DFT results

Compound	Case	Functional	Remark	Result
product-side complex of the gas-phase protolysis Hf(N(CH₃)₂)4 + N₂H₄ = Hf(N(CH₃)₂)3(NH₂NH) + HN(CH₃)₂	calculated as a singlet	r2SCAN-D4//ωB97X-D3(BJ)	not checked against measurements	enthalpy at 298 K relative to the separated reactants -86.1 kJ/mol
aqueous oxidation of the Si-Ge bond of Si(OH)-Ge at a corner of a ten-atom cage cut from silicon and capped with H, as on a (111) face, with Si elsewhere (a cluster model of SiGe) by HO2⁻	reactants plus 3 explicit H2O, etchant conc. 1 M, multistep oxidative route	ωB97M-V/SMD//B3LYP-D4	this method missed its lab check	Gibbs energy of the reactant complex relative to the separated reactants (25 °C) -18.5 kJ/mol; Gibbs energy of the first transition state relative to the separated reactants (Si-O forms, 25 °C) 21.8 kJ/mol; Gibbs energy of the intermediate relative to the separated reactants (adduct, 25 °C) -7.8 kJ/mol; Gibbs energy of the second transition state relative to the separated reactants (Ge-O forms, Si-Ge breaks and O-O breaks, 25 °C) 16.3 kJ/mol; Gibbs energy of the product complex relative to the separated reactants (25 °C) -433.4 kJ/mol
single iron adatom at a close-packed step of Ir(100)	-	transition-state theory on RPBE with r2SCAN+rVV10's prefactor	the same calculation in r2SCAN+rVV10 missed its lab check on barriers	rate per path of descending the step by a hop (25 °C) 2.3e-07 s⁻¹; rate per path of descending the step by a hop (100 °C) 0.0017 s⁻¹; rate per path of descending the step by a hop (250 °C) 44 s⁻¹; rate per path of descending the step by a hop (400 °C) 12000 s⁻¹
reaction Al(C2H5)2(Cp)* → Al(C2H5)(Cp)* + C2H5* on Al/Cu-terminated η2-CuAl(001) (axes b < c < a)	-	rev-vdW-DF2	this method missed its lab check; an adsorbate's ring lies on the surface, and has nearly left its metal	activation barrier from the adsorbed reactant 0.24 eV